At the r2SCAN+U level, monoclinic V12O29 [C2/m] shows a cell volume per atom of 12.2 Å3/atom.

At the r2SCAN+rVV10 level, monoclinic SrP3 [C2/m] shows a cell volume per atom of 22.1 Å3/atom.